DFT (r2SCAN) gives NbC [P6_3/mmc, no. 194] (NSP calculation) a formation energy from the elements of -0.57 eV/atom. Measurements on NbC (Fm-3m) find a formation enthalpy of -33.2 kcal/mol (298 K).

DFT (r2SCAN) gives Ti3C [Immm, no. 71] a net magnetic moment μ of 0.00 μB per atom.

r2SCAN, by a search for non-collinear orders gives MnInO3 [P6_3cm, no. 185] a net magnetic moment (non-collinear calculation) of 0.00 μB per formula unit.

DFT (r2SCAN) predicts that Bi [P2_1/m, no. 11] has a calculated band gap Eg of 0.00 eV. As measured, Bi (phase not stated) has a band gap of 0.8 eV (monolayer, planar honeycomb bonded to SiC(0001), topologically nontrivial gap).

DFT-PBEsol gives SrCoSi [P4/nmm, no. 129] a K0 of 41 GPa.

r2SCAN+rVV10 gives NiZnAsBr [P2_1/m, no. 11] a net magnetic moment μ of 0.00 μB per atom.

r2SCAN+U gives PrCuO3 [Pnma, no. 62] (remark: 4f moments left out) a maximum atomic magnetic moment μ_max of 0.81 Bohr magnetons, a magnetisation μ0M of 0.00 T and an energy of the lowest non-ferromagnetic order relative to the ferromagnetic state of -203 meV per magnetic atom.

r2SCAN+U predicts that Zn4MnO5 [R3m, no. 160] has an energy of the lowest non-ferromagnetic order relative to the ferromagnetic state of -134 meV per magnetic atom.